Crystal & Space group & System & Functional & γ$_{surf}$ [J m⁻²] \\
\hline
intermetallic YAgCu & I4mm & (110)-oriented surface, film thickness 7.5 Å & r²SCAN & 1.04 \\